Computed values

V_O with added N near the a-SiO$_2$/a-InGaZnO$_4$ interface, distance from interface 1 into the amorphous InGaZnO$_4$: 6.4 Å / TASK (remark: one site in one model; a metastable level in HSE06; the glass itself may hold the carrier; the defect moves or rebonds away from this site; includes a wider rearrangement of the stack; an unsure charge correction; the same calculation in HSE06 missed its lab check) / +4/+3 CTL referenced to the VBM of amorphous InGaZnO$_4$ 2.19 eV